{"compound": "SrCaP", "space_group": "P2/m", "method": "rev-vdW-DF2", "average DOS within approximately ±0.4 eV of the Fermi level [states/eV per atom]": 0.519, "mixing energy relative to Sr₂P and Ca₂P in the R-3m structure [meV per atom]": 1.884}
{"compound": "Li₂TaNbO₆", "space_group": "Amm2", "system": "biaxially strained by +1% in the (001) plane, cell otherwise fixed", "method": "DFT-r2SCAN", "calculated VBM–CBM gap [eV]": 4.0}
{"compound": "Al₆P₄AsSb", "space_group": "P3m1", "method": "DFT-r2SCAN", "me* [m₀]": 0.37}
{"compound": "KTlGeCl₅Br", "space_group": "Imm2", "method": "rev-vdW-DF2", "polycrystalline shear modulus in the Voigt-Reuss-Hill approximation [GPa]": 10.00, "Young's modulus (Voigt–Reuss–Hill average) [GPa]": 25.53, "Poisson's ratio from the Hill-averaged bulk and shear moduli": 0.276, "speed of sound (longitudinal, polycrystalline) [km s⁻¹]": 2.862, "speed of sound (shear waves, polycrystal) [km s⁻¹]": 1.592}
{"compound": "Sr₂MgS₃", "space_group": "P-3m1", "method": "DFT-r2SCAN", "me* [m₀]": 0.44}
{"compound": "CsRbZnTe", "space_group": "F-43m", "method": "TASK", "mh* (harmonic average over directions) [m₀]": 1.014}
{"compound": "Sc3GaN4", "space_group": "I4/mmm", "system": "at 5 GPa", "method": "PBEsol on HSE06 bands+SOC", "electron mobility (directional average, 300 K) [cm² V⁻¹ s⁻¹]": 339.0, "electron mobility perpendicular to the c axis at 300 K [cm² V⁻¹ s⁻¹]": 453.9, "electron mobility (∥ c, 300 K) [cm² V⁻¹ s⁻¹]": 109.2, "hole mobility μh at 300 K (averaged over directions) [cm² V⁻¹ s⁻¹]": 173.1, "hole mobility in the ab plane at 300 K [cm² V⁻¹ s⁻¹]": 189.1, "out-of-plane (c-axis) hole mobility at 300 K [cm² V⁻¹ s⁻¹]": 141.1}
{"compound": "YTiF6", "space_group": "Fm-3m", "method": "DFT (LDA)", "average DOS within approximately ±0.2 eV of the Fermi level [states/eV per atom]": 0.835, "spin polarisation in the vicinity of the Fermi level [%]": 99.98, "maximum site-projected spin moment [μB]": 0.873}
{"compound": "NiPd₅Ag₂", "space_group": "P2/m", "system": "fixed Pd₅PtAg₂ cell", "method": "DFT-PBEsol", "lowest zone-centre optic mode frequency (negative when imaginary) [1/cm]": 57.51}
{"compound": "Ga₅B₃N₆As₂", "space_group": "P3m1", "method": "DFT-r2SCAN", "remark": "without LO-TO splitting", "ω_max(Γ) [1/cm]": 1070}
{"compound": "BaSr2Mg6N6", "space_group": "P-31m", "method": "mBEEF", "average volume per atom [Å³/atom]": 15}
{"compound": "V2O5", "space_group": "P-1", "system": "at 3 GPa", "method": "GW (G0W0@HSE06)", "calculated VBM–CBM gap [eV]": 3.6, "measured": "V2O5 (Pmmn) at ambient pressure: band gap = 2.3 eV"}
{"compound": "Sc₃HgGa₂", "space_group": "P4/mmm", "method": "HSEsol", "calculated VBM–CBM gap [eV]": 0.0}
{"compound": "Ba₂SrCa", "space_group": "Cmm2", "method": "DFT-PBEsol", "remark": "doubtful", "electron-phonon coupling constant λ": 0.260, "conduction-electron mean free path at 300 K [nm]": 8.392}
{"compound": "V₄CrFe", "space_group": "P4/mmm", "system": "(001)-plane biaxial strain: +2%", "method": "PET-OMAD-S (machine-learned potential)", "remark": "without LO-TO splitting", "ω_max(Γ) [1/cm]": 312}
{"compound": "Y₂ZnFe₃", "space_group": "R-3m", "method": "DFT-HSE06", "average DOS within approximately ±0.2 eV of the Fermi level [states/eV per atom]": 0.519, "spin polarisation in the vicinity of the Fermi level [%]": 6.30, "maximum site-projected spin moment [μB]": 3.140}